Task: estimate the transition-state theory on PBEsol result for a single Co adatom at an A step (with a square microfacet) of Pt(111) (remark: the same calculation in r2SCAN+rVV10 missed its lab check on barriers; the prefactor is assumed, and may be tenfold off).
Answer: step-down rate per path via exchange with a step-edge atom at 25 °C 960000 s⁻¹, step-down rate per path via exchange with a step-edge atom at 100 °C 2e+07 s⁻¹, step-down rate per path via exchange with a step-edge atom at 250 °C 6e+08 s⁻¹ and step-down rate per path via exchange with a step-edge atom at 400 °C 4.1e+09 s⁻¹